First-principles data

We ran DFT-HSE06 on VPtO₄ (space group I4₁md) and found that its bulk modulus in HSE06 is 278 GPa, its shear modulus in HSE06 is 119 GPa and its Young's modulus in HSE06 is 313 GPa.
We ran HSE06+D3 on GaInSeS (space group P3̄m1) (remark: relaxed again to a c axis 11% shorter than its try's) and found that its bulk modulus in HSE06 is 36 GPa, its shear modulus in HSE06 is 21 GPa and its Young's modulus is 53.1 GPa.